## Hf3ZrC4 in P4/mmm, (110) surface, 4.6 Å film
PBEsol results
surface energy: 2.03 J/m2

## Sc6IrAs2 in P-62m, (10-10) surface, 6.3 Å film
HSE06 results
remark: doubtful: it includes the strain energy of another functional's geometry
surface energy: 0.91 J/m2

## Rh2Si in Pnma, (001) surface, 11.1 Å film
SCAN+rVV10 results
remark: doubtful: it includes the strain energy of another functional's geometry
surface energy: 2.68 J/m2

## Ba4Sr4Ca5 in I4/m, (101) surface, 5.5 Å film
PBEsol results
surface energy: 0.44 J/m2

## Pt2B in Pnnm, (010) surface, 13.9 Å film
r2SCAN results
surface energy: 2.06 J/m2

## BaIrNiZn in R3m, (11-20) surface, 8.5 Å film
r²SCAN+rVV10 results
surface energy: 1.38 J/m2

## TaNbWSi6 in Fmm2, (100) surface, 9.2 Å film
r2SCAN results
surface energy: 2.16 J/m2

## Ga2Al3As5 in Cm, (010) surface, 6.0 Å film
PBEsol results
surface energy: 0.81 J/m2

## Cs2Cu2SSe in Amm2, (010) surface, 10.7 Å film
PET-OMat-S (machine-learned potential) results
surface energy: 0.23 J/m2

## Sc3Pd2Al3Si in P-62m, (10-10) surface, 18.4 Å film
WC results
remark: doubtful: it includes the strain energy of another functional's geometry
surface energy: 1.73 J/m2

## TaNb2C2 in R-3m, (11-20) surface, 9.4 Å film
vdW-DF3-opt1 results
remark: doubtful: it includes the strain energy of another functional's geometry
surface energy: 3.51 J/m2

## TiPd4 in I4/m, (110) surface, 4.4 Å film
EAM (force field) results
surface energy: 1.77 J/m2

## Y2Pd2Au in P4/mbm, (100) surface, 3.7 Å film
N12-SX results
remark: doubtful: it includes the strain energy of another functional's geometry
surface energy: 1.43 J/m2

## AlB2P2As in C2, (100) surface, 15.4 Å film
r²SCAN+SOC results
remark: doubtful: it includes the strain energy of another functional's geometry
surface energy: 1.31 J/m2

## La3Cu in Pnma, (100) surface, 7.0 Å film
MACE-MPA-0 (machine-learned potential) results
surface energy: 0.70 J/m2

## La2NiZnO6 in R-3, (11-20) surface, 5.5 Å film
PBEsol results
surface energy: 1.11 J/m2

## Nb4Mo3Cr in P4/mmm, (110) surface, 11.2 Å film
PBEsol results
surface energy: 2.80 J/m2

## SrMg4 in I4/m, (100) surface, 10.8 Å film
PET-OMAD-S (machine-learned potential) results
remark: doubtful: the cells may differ in a second way, such as a distortion that only some of them made, so their differences needn't come from the stated change
surface energy: 0.46 J/m2

## Nb2WRuO8 in Cmmm, (010) surface, 10.3 Å film
PBEsol results
surface energy: 1.33 J/m2

## Hf4AuZnC2 in P-6m2, (11-20) surface, 6.5 Å film
r2SCAN results
surface energy: 2.05 J/m2

## In2GeS in I-42d, (110) surface, 8.5 Å film
r2SCAN results
surface energy: 0.51 J/m2

## CaPdPtGe2 in I-4m2, (100) surface, 4.3 Å film
r²SCAN+SOC results
surface energy: 0.96 J/m2

## Cd3Hg2S2Te3 in R3m, (11-20) surface, 4.4 Å film
PBEsol results
surface energy: 0.18 J/m2

## MgScRhPt in F-43m, (110) surface, 8.9 Å film
r2SCAN results
surface energy: 1.55 J/m2